Within r2SCAN, amorphous hafnium oxide covered by CuHf (remark: a learned potential made the glass; this method failed a lab check: effective work function on HfO₂) is found to have an effective work function of 3.529 eV.
Within r2SCAN+rVV10 with HSE06 band edges, Pnnm NiSb2(010) on P-3m1 Ba5Ta4O15(0001) (remark: this method failed a lab check: a barrier's change between two metals on one substrate) is found to have a φ_Bn of 1.93 eV and a φ_Bp of 2.42 eV.
the PbFCl-type lanthanum fluorosulfide (001)/monoclinic hexaindium heptasulfide (101) interface was studied in r2SCAN+rVV10 with HSE06 band edges, where its valence band offset E_v(LaSF) − E_v(In6S7) equals -2.12 eV and its conduction band offset E_c(LaSF) − E_c(In6S7) equals -0.47 eV.
Within HSE06+SOC, In0.125Ga0.875N/In0.1875Al0.8125N on GaN(0001) is found to have a conduction band offset E_c(In0.1875Al0.8125N) − E_c(In0.125Ga0.875N) of 0.662 eV, a calculated energy gap of In0.125Ga0.875N of 2.746 eV and a calculated energy gap of In0.1875Al0.8125N of 3.668 eV.
Within r2SCAN+rVV10, a film of CrB-type nickel monoboride (111) on monoclinic CuAl (001) is found to have an interfacial work of separation of 2.82 J/m^2, a minimum interfacial distance of 2.14 Å and a ΔΦ (NiB relative to CuAl) of 1.30 eV.
Within r2SCAN with HSE06 band edges, ScNiGa2 on AlN(0001) (remark: this method failed its lab check) is found to have a φ_Bn of 3.20 eV and a φ_Bp of 2.41 eV.
Within r2SCAN+rVV10 with HSE06 band edges, the cubic TiPtGe (110)/rhombohedral RbErO2 (10-14) interface (remark: 4f levels left out) is found to have a valence band offset E_v(TiPtGe) − E_v(RbErO2) of 3.21 eV and a conduction band offset E_c(TiPtGe) − E_c(RbErO2) of -0.38 eV.
the orthorhombic strontium hafnate (001)/cubic rubidium auride (110) interface was studied in r2SCAN+rVV10 with HSE06 band edges, where its valence band offset E_v(SrHfO3) − E_v(RbAu) equals -2.97 eV and its conduction band offset E_c(SrHfO3) − E_c(RbAu) equals 2.59 eV.
Within r2SCAN, amorphous hafnium silicate covered by largely disordered BaHf (remark: a learned potential made the glass) is found to have a workfunction of the detached gate metal of 2.422 eV and a rigid work of separation of 2.909 J/m^2.
Within r2SCAN+rVV10, a film of orthorhombic V3B4 (001) on tetragonal AgIn5Se8 (001) (remark: this method failed a lab check: work of separation) is found to have an interfacial work of separation of 2.46 J/m^2.
Fd-3m ZnGa2O4(100) on Fm-3m Ir(100) was studied in r2SCAN+rVV10 (remark: an idealized interface; this method failed its lab check), where its inverse interface capacitance 1/C_i (ions frozen) equals -0.9 m²/F and its interface contribution to EOT (frozen ions) equals -0.3 Å.
the tetragonal silver aluminum selenide (101)/tetragonal copper indium diselenide (101) interface, fit 4 was studied in r2SCAN+rVV10 with HSE06 band edges (remark: this method missed its lab check), where its valence band offset E_v(AgAlSe2) − E_v(CuInSe2) equals -0.66 eV and its conduction band offset E_c(AgAlSe2) − E_c(CuInSe2) equals 0.91 eV.